Q: What does r2SCAN+rVV10 give for an MIM capacitor of t-phase (P42/nmc) ZrO₂ (100) with its Ti-terminated TiN(111) top and bottom electrodes shorted (8 cation planes thick, clamped to the polar phase's lattice, pseudocubic indices, fourfold axis in the plane along the polar phase's long axis, rock-salt TiN strained to fit the film, abrupt single-domain model) (remark: not checked against measurements)?
A: The out-of-plane strain at the film center relative to bulk with the same in-plane lattice parameters is 0.1 %.

Task: estimate the binary-encounter-Bethe (BEB) theory on Hartree-Fock orbitals with an ωB97M-V threshold result for gaseous chd (name: 1,3-cyclohexadiene) (remark: not checked against measurements).
Answer: electron-impact ionization rate constant (Maxwellian EEDF, T_e = 2 eV) 5.2e-16 m³/s, electron-impact ionization rate constant (Maxwellian EEDF, T_e = 3 eV) 3.4e-15 m³/s, electron-impact ionization rate constant (Maxwellian EEDF, T_e = 5 eV) 1.9e-14 m³/s and electron-impact ionization rate constant (Maxwellian EEDF, T_e = 10 eV) 9.6e-14 m³/s

Task: estimate the transition-state theory on r2SCAN+rVV10 result for the reaction [C2F3O2]* + Hf(NMe2)4 → NMe2* + [C2F3O2]Hf(NMe2)3* (Hf(NMe2)4 = tetrakis(dimethylamido)hafnium) at a full inhibitor layer of CF3COOH (bound by CF3COOH → C2O2F3* + ½ H2; 6.1 per nm²) on bare Cu(111) (1.48 nm² cell, gas at 10 Pa) (remark: not checked against measurements; a lower path may exist; from a constrained structure, not a true saddle; the adsorbed precursor is ionized, so this holds only at about one per cell; with estimated vibrations).
Answer: log10 of the prefactor of the reaction from the adsorbed state in s⁻¹ at 250 °C 9.9 and log10 of the surface reaction rate constant relative to the adsorbed state, k in s⁻¹, T = 250 °C -35.6

Q: What does r2SCAN+rVV10//rev-vdW-DF2 give for CH₂NH₂(a) → CH₂(a) + NH₂(a) at the Si-terminated TaSi₂(101̄2) surface (remark: not checked against measurements; the surface itself rearranges)?
A: The ΔE_r (each adsorbed species calculated separately) is -0.86 eV.

Task: estimate the DFT-r2SCAN result for GaN (wurtzite), Ca content 16.7% and Zr content 16.7% of cation sites (zero stress, one Ga₃₂Ca₈Zr₈N₄₈ special quasirandom structure (SQS)) (remark: not checked against measurements).
Answer: open-circuit longitudinal sound velocity along the c axis 6.61 km/s

Q: What does rev-vdW-DF2//r2SCAN+rVV10 give for the etch step (*Si)2(*SiH)Ge(OH) + H2O(g) + H2O(g) → (*Si)(*SiH)Ge(OH)2 + *SiH + H2O(g) (H2O breaking the Ge-Si back bond, with a second H2O as the proton's relay) on (100) surface of Si₀.₅Ge₀.₅ in the 2×1 reconstruction with one H at each end of every dimer (attack on the 2.41 Å bond of the Ge with pre-reaction bonds to O (1.81 Å) and Si (2.40, 2.41, 2.46 Å), in a cell of 1.22 nm²) (remark: r2SCAN+rVV10 missed its lab check on barriers; one random arrangement of the alloy)?
A: The activation barrier relative to the adsorbed reactants is 1.94 eV, the saddle-point energy relative to the separated-reactant asymptote is 1.04 eV and the activation energy of the reverse reaction starting from the adsorbed products is 1.17 eV.

Q: What does rev-vdW-DF2 give for a 5-layer stack of MoS2 in AbA BcB CbC AcA CaC stacking (stacking listed bottom to top, anions in uppercase) (remark: not checked against measurements)?
A: The calculated electronic band gap is 0.93 eV.

Task: estimate the DFT-PBEsol result for Nb on Al's site paired with one Al vacancy in niobium trialuminide (space group I4/mmm, tetragonal) (TiAl3 prototype, Pearson symbol tI8) (remark: the same calculation in r2SCAN missed its lab check on diffusion in compounds).
Answer: effective formation energy at 300 °C and exact stoichiometry 3.37 eV